First-principles data

formula, space group, method, wavelength (dip in reflectance) [nm], reflectance (dip in reflectance) [%]
Y₅Ru₄Ag, "P4/mmm, No. 123", r2SCAN meta-GGA, 420, 36
Hf₂NiN, "Cmcm, No. 63", r2SCAN meta-GGA, 530, 48
EuMn2O3, P-3m1, r2SCAN+U, 620, 12
MnNi₃Zn₂, "P4/mmm, No. 123", r2SCAN meta-GGA, 400, 40